Computed values

At the DFT (PBEsol) level, CrHgS4Sr2 (#123) (+1.5% [001]/[100] shear strain) (remark: doubtful) shows an effective mass of electrons of 0.52 m_0.